Simulation summary

AgCu [R-3m, rhombohedral]; HSE06 hybrid DFT (remark: doubtful: it includes the strain energy of another functional's geometry); ΔHf: 0.10 eV atom⁻¹
Mg3Y3RhAgCu [P-6]; DFT-LDA (remark: doubtful: it includes the strain energy of another functional's geometry); ΔHf: -0.39 eV atom⁻¹
RhAs [P6_3/mmc, hexagonal]; DFT (PBEsol); ΔHf: -0.41 eV atom⁻¹
Y4AsSb2Se [Imma, orthorhombic], Imma-ordered, unlike-pair fraction 62%; PET-OMat-S (machine-learned potential); ΔHf: -1.41 eV atom⁻¹
Hf2BiAs [R-3m, rhombohedral]; r2SCAN meta-GGA; ΔHf: -0.62 eV atom⁻¹
CoAgPtNiAl4 [Pmmm, orthorhombic]; r2SCAN meta-GGA (remark: doubtful: it includes the strain energy of another functional's geometry); ΔHf: -0.55 eV atom⁻¹
Mn2Li3Au3 [Pmmm, orthorhombic]; HSE06 hybrid DFT (remark: not the ground state); ΔHf: -0.35 eV atom⁻¹
Ba4Ni [Pm-3m]; MACE-MPA-0 (machine-learned potential); ΔHf: 0.04 eV atom⁻¹
Hf2NbMo3 [R-3m, rhombohedral]; PBEsol+D3(BJ); ΔHf: -0.11 eV atom⁻¹
Mn6Al5Ge [Cmmm, orthorhombic]; PET-OMat-S (machine-learned potential); ΔHf: -0.22 eV atom⁻¹
KPbBr3 [R-3c]; DFT-LDA (remark: doubtful: it includes the strain energy of another functional's geometry); ΔHf: -1.43 eV atom⁻¹
Cu2CdSnSeTe3 [Ama2, orthorhombic]; PET-OMat-S (machine-learned potential); ΔHf: -0.25 eV atom⁻¹
Zr2CuAs2 [P6_3/mmc, hexagonal]; r2SCAN meta-GGA; ΔHf: -0.92 eV atom⁻¹
CaPbGe2O6 [Fm-3m, cubic]; RPA@r2SCAN; ΔHf: -1.98 eV atom⁻¹
KSbSeTe [R3m, rhombohedral]; HSE06 hybrid DFT; ΔHf: -0.64 eV atom⁻¹
WCo3CuAl3 [P4mm, tetragonal]; HSE06 hybrid DFT (remark: doubtful: it includes the strain energy of another functional's geometry); ΔHf: -0.06 eV atom⁻¹